Computed values

rhombohedral Mg2Zn3S5 (space group R3m, rhombohedral), biaxially strained by +1.5% in the (0001) plane / PBEsol / lattice parameter c 47.08 Å / volumetric mass density 3.220 g cm⁻³ / nearest-neighbor distance averaged over all atoms 2.359 Å / shortest Mg–neighbor distance in the first coordination shell 2.413 Å / longest Mg–X distance (X = first-shell neighbor) 2.452 Å / (0001) out-of-plane strain -1.064 %
tetragonal Pb3SnTi2O9 (space group P4mm, tetragonal) / PBE (remark: doubtful) / lattice parameter c 14.58 Å
WCu (space group P4/nmm), +0.8% biaxial strain in the (100) plane / PBEsol / lattice parameter c 5.539 Å / volumetric mass density 14.71 g cm⁻³ / nearest-neighbor distance averaged over all atoms 2.572 Å / shortest W–neighbor distance in the first coordination shell 2.626 Å / longest W–X distance (X = first-shell neighbor) 3.202 Å / (100) out-of-plane strain -0.898 %
Cu2TlSe2 (space group I4/mmm), +2.4% biaxial strain in the (100) plane / PBEsol / lattice parameter c 14.47 Å / volumetric mass density 7.822 g cm⁻³ / nearest-neighbor distance averaged over all atoms 2.628 Å / shortest Tl–neighbor distance in the first coordination shell 3.388 Å / longest Tl–X distance (X = first-shell neighbor) 3.388 Å / (100) out-of-plane strain -1.913 % [experimental value: unstrained Cu2TlSe2 (I4/mmm): a = 3.857, c = 14.038 Å]